Simulation summary

* Sc2Ru3Si4 (C2/c): DFT-r2SCAN elastic stiffness C11 298 GPa, elastic stiffness C12 101 GPa, elastic stiffness C13 112 GPa, elastic stiffness C22 347 GPa, elastic stiffness C23 113 GPa, elastic stiffness C33 356 GPa
* BaScO2F (P4/mmm): DFT-r2SCAN Sc–F nearest-neighbor distance 2.08 Å, Sc–O nearest-neighbor distance 2.08 Å, Ba–O nearest-neighbor distance 2.94 Å
* LaCo2Ga2B (P4/mmm): DFT-r2SCAN C_abs/V of a small sphere in water (400–700 nm) 15 μm²/μm³, C_abs/V of a small sphere in water (700–1350 nm) 6.2 μm²/μm³
* C10H18N2S2 (C2/c): r²SCAN+rVV10 m*_DOS (electrons) 2.4 m_e, 300 K effective density of conduction-band states NC 9.1e+19 cm^-3, energy separation to the next conduction band 0.19 eV, effective mass (holes) 25 m_e, hole density-of-states effective mass 14 m_e, effective valence band density of states (300 K) 1.3e+21 cm^-3
* MgTi3Ir4 (R-3m), Ir-193 Mossbauer data: DFT-r2SCAN average Mössbauer isomer shift (IS) referenced to iridium metal 1.02 mm/s
* TlLuBeF6 (P21/m): DFT-r2SCAN volume 13.4 Å^3/atom
* BaPt6Al12 (R-3m): DFT-r2SCAN imaginary part of the interband dielectric function at 0.5 eV 39, imaginary part of the interband dielectric function at 0.75 eV 33, imaginary part of the interband dielectric function at 1 eV 37, imaginary part of the interband dielectric function at 1.25 eV 32, imaginary part of the interband dielectric function at 1.5 eV 31, imaginary part of the interband dielectric function at 2 eV 24
* BaAg2SbAs (P4/nmm): r²SCAN+rVV10 Ba-site Vzz 0.77 ×10²¹ V/m², barium electric field gradient (EFG) asymmetry parameter 0.00, Ba quadrupolar coupling constant CQ (absolute value) 4.40 MHz, highest nuclear quadrupole resonance frequency of barium 2.20 MHz, Sb-site Vzz 3.81 ×10²¹ V/m², antimony electric field gradient (EFG) asymmetry parameter 0.00
* Y2FeSn6 (Cmmm): DFT-r2SCAN bulk modulus 65 GPa
* Y12Ni5Bi (Immm): DFT-r2SCAN partial DOS of Y 4d states at EF per eV and Y atom 0.86, partial DOS of Ni 3d states at EF per eV and Ni atom 0.37, partial DOS of Bi 6s states at EF per eV and Bi atom 0.036, partial DOS of Bi 6p states at EF per eV and Bi atom 0.24
* MnPd3Cu4 (Immm): DFT-r2SCAN elastic stiffness C44 80.5 GPa, elastic stiffness C55 84.3 GPa, elastic stiffness C66 80.9 GPa
* Ba2Ag3InSb4 (P-4m2): r²SCAN+rVV10 ΔHf -0.57 eV/atom
* Sr2Zn5Si3 (P4mm): DFT-r2SCAN volume 19.1 Å^3/atom
* Pb4VSb3O13 (Cm): r²SCAN+U unsigned on-site spin magnetic moment (V, w/ SOC) 1.53 μ_B
* La3Ni2Pt7 (R-3m): DFT-r2SCAN ΔHf -0.94 eV/atom
* AgMgPO4 (P-1): r²SCAN shifted to the HSE06 gap n (λ = 589 nm, E at 18° to c) 1.76, refractive index at 589 nm in a direction 35° from the b axis 1.77, RI at 589 nm (vibration direction 10° from a) 1.79